optB88-vdW//rev-vdW-DF2 predicts that RhF₆* → RhF₅* + F* on Rh(111) precovered with 6.0 NH/nm² (A = 1.01 nm²) (remark: the same calculation in rev-vdW-DF2 missed its lab check on clean surfaces' barriers; the layer rearranges into a higher form than its reference, and a lower one may exist) has an activation barrier relative to the adsorbed reactant of 0.74 eV.
optB88-vdW//rev-vdW-DF2 gives the reaction CH3OH* → CH3* + OH* on Ru(0001) precovered with 3.1 Me-amd per nm² (1.59 nm² cell, Me-amd: N,N'-dimethylacetamidinate) (remark: the same calculation in rev-vdW-DF2 missed its lab check on clean surfaces' barriers; the barrier may be too low, as DFT didn't follow the whole path) an activation barrier relative to the adsorbed reactant of 1.46 eV, a reverse activation barrier from the separately adsorbed products of 2.02 eV and a transition-state level on the energy profile, with the gas-phase reactant as zero of 1.08 eV.